DFT results

formula, functional, remark, result
film of Zn3Ta on a-HfO2, r²SCAN, a learned potential made the glass, work function of the parted electrode 4.060 eV; unrelaxed work of separation 1.204 J/m²
cubic Ge (110) on monoclinic SrNb2O6 (010), r2SCAN+rVV10, -, work of separation 0.87 J/m²; shortest distance across 1.92 Å; interface dipole 1.13 eV